Calculated properties

GGA-PBEsol predicts that AlGaInP3 (110) [No. 20] (10.6 Å film) has a computed band gap of 0.72 eV.

GGA-PBE gives In3P2Sb [No. 20] a computed band gap of 0.00 eV.

PBE+D3 predicts that the (010) surface of Ga2AlAs3 [Imm2] (6.0 Å film) has a computed band gap of 0.32 eV.

PBE+D2 predicts that Cd3Mg3SeTe5 [No. 8] has a computed band gap of 1.33 eV.